Simulation summary

With PBE, we obtain for orthorhombic Ti2GaAl [Cmmm] (+1.5% [010] uniaxial strain) an a of 5.602 Å, a lattice parameter b of 8.182 Å, a unit-cell edge length c of 2.811 Å, a mass density of 4.961 g/cm3, an avg. NN distance rNN of 2.801 Å and a shortest Al–neighbor distance in the first coordination shell of 2.801 Å.
With PET-MAD-S 1.6+D3(BJ) (machine-learned potential), we obtain for orthorhombic KTlAl2F8 [Cmmm] an E_form of -3.49 eV per atom.
With vdW-DF-cx, we obtain for tetragonal Hf2GeSiO8 [I-4] (remark: doubtful: it includes the strain energy of another functional's geometry) an E_form of -3.02 eV per atom.
With PBE, we obtain for rhombohedral CdCuO2 [R3m] (-0.5% [0001] uniaxial strain) (remark: doubtful) a spin polarization P close to the Fermi level of -40.66 % and an applied uniaxial stress (σ > 0 for tension) of -0.424 GPa.
Calculations on Zr3Mo2CrN6 [P3m1] with r2SCAN (remark: not the ground state) yield a net magnetization of 0.20 μB/atom.
With PBE, we obtain for orthorhombic Rb2NiTe2 [Immm] an average electron effective mass of 0.55 mₑ.
Calculations on tetragonal NiMo [P4/mmm] with revPBE yield an E_form of 0.01 eV per atom.
With PBE, we obtain for tetragonal RbGeBr2I [P4/mmm] a lowest optical phonon frequency at Γ (imaginary shown as negative) of -90.60 cm-1.